According to HSE, the (001) surface of Ag2PO4 (Fddd) (8.9 Å film) has a calculated electronic band gap of 0.0 eV.
According to r²SCAN, a (010) slab of lanthanum scandium nickel sulfide LaScNiS3 (P2_1/m, No. 11) (slab thickness = 3.7 Å) has a surface energy γ of 0.8 J/m^2.
At the GGA-PBEsol level, a neutral vacant silicon site (site 1 of 3) in Si3CGe2 (Cm, No. 8) (36 atoms per supercell, pure elements as reference) shows a formation enthalpy of 3.1 eV.
According to HSE, a neutral vacant aluminum site in chromium aluminum fluoride CrAlF6 (R-3, No. 148) (32-atom supercell) has a calculated E_LUMO − E_HOMO of 2.940 eV, a total spin moment m_s of the cell of 9 Bohr magnetons and a highest spin moment of any atom of 2.579 Bohr magnetons.
According to r²SCAN, a silicon-on-aluminum substitution (4-fold site) in Ru-Pt-Al compound RuPtAl4 (R-3m, No. 166) (site fraction 1/16) has an energy of substitution of 0.2 eV.
According to r²SCAN+rVV10, Sb substituting for Se in BaYAgSSe2 (Cmcm) (1 in 12) (remark: doubtful) has a total spin moment m_s of the cell of 1 Bohr magnetons and a highest spin moment of any atom of 0.279 Bohr magnetons.
According to GGA-PBEsol, a (001) slab of ruthenium copper oxide RuCuO4 (P2_1/c, No. 14) (slab thickness = 10.3 Å) has a calculated electronic band gap of 0.0 eV.
At the optPBE-vdW level, the (100) surface of LaRuSn3 (I4mm) (9.5 Å film) (remark: doubtful) shows a density of states within about 0.2 eV of the Fermi energy of 0.649 states/eV per atom.
At the r²SCAN+D3(BJ) level, a neutral vacant silver site in Ag-Au-Cu-Sn compound AgAu3Cu2Sn2 (Pm, No. 6) (32-atom supercell) shows a density of states within about 0.4 eV of the Fermi energy of 0.329 states/eV per atom.
According to r²SCAN, a zinc-on-platinum substitution (next to 4 Mn and 8 Pt) in Y-Mn-Pt compound YMnPt6 (P4/mmm, No. 123) (site fraction 1/24) has a lattice parameter a of 4.023 Å, a c-axis lattice parameter of 7.951 Å, a ⟨d⟩ from the doped site to its 12 NNs of 2.765 Å and a lattice volume change on a per-atom basis of -0.203 %.
At the r²SCAN level, a tantalum-on-zirconium substitution in ordered Hf1.5Zr0.5BiP (P3m1, No. 156) (site fraction 1/4) shows an energy of substitution of 1.8 eV.
At the SG4 level, the rubidium silver selenide RbAg3Se2 (P-3m1, No. 164) shows a C33 of 7.26 GPa, a C44 of 9.47 GPa, a Poisson's ratio (Hill) of 0.222, a speed of sound (longitudinal, polycrystalline) of 2.003 km s⁻¹, an aggregate shear-wave velocity V_S of 1.197 km s⁻¹ and a Debye characteristic temperature from elastic data of 126.5 K.
At the r²SCAN level, the scandium hafnium nitride ScHf3N4 (Pm-3m, No. 221) shows a lattice parameter a of 4.505 Å, a mass density of 11.56 g/cm^3, an average nearest-neighbor distance of 2.253 Å and an average distance from Hf to its 6 nearest neighbors of 2.253 Å.
According to HSE, a Zr2N2O(100) slab (I4/mmm, No. 139) (slab thickness = 6.0 Å) has a valence band maximum below the vacuum level of 5.2 eV.
At the r²SCAN level, a neutral N interstitial in Sc2HfIr9 (P4/mmm) (24-atom cell, from the pure elements) shows a formation enthalpy of 1.0 eV.
According to vdW-DF3-opt1, a lead-on-bismuth substitution in Pd-Au-Bi compound Pd2AuBi (Fm-3m, No. 225) (site fraction 1/8) has a density of states within about 0.4 eV of the Fermi energy of 0.352 states/eV per atom.